Cd5TeS4 (space group I-4), (310) surface by r2SCAN+rVV10 => surface energy 0.65 J/m2
Sc-Mg-Rh compound ScMg2Rh3 (space group P4/mmm) by DFT-r2SCAN => density 7.26 g/cm³, energy above competing phases 16 meV/atom, cohesive energy 4.68 eV/atom, states at Fermi level 0.39 per eV per atom
PrCrTeO6 (space group P-31c), (10-11) surface by r2SCAN+U (remark: may be polar) => surface energy 1.41 J/m2
Mo2O4(P2O7) (space group Pnma) by r2SCAN+U => density 3.36 g/cm³, energy above competing phases 19 meV/atom
InAlSeS2 (space group P6_1) by DFT-HSE06 => calculated band gap 2.92 eV
lithium yttrium tantalum oxide Li2YTa2O7 (space group I4/mmm) by DFT-r2SCAN => magnetic moment 0.00 μB/atom
cubic BaNbO3 by DFT-r2SCAN => product of λ and the phonons' mean square energy in r2SCAN, with any correction for spin-orbit coupling 474 meV², logarithmic mean energy of the phonons that couple in r2SCAN, with any correction for spin-orbit coupling 38.2 meV
Sc2SiI2 (space group R-3m) by r2SCAN with the gap of HSE06, with independent particles => film's extinction coefficient k at 193 nm 1.22, film's refractive index n at 193 nm 1.63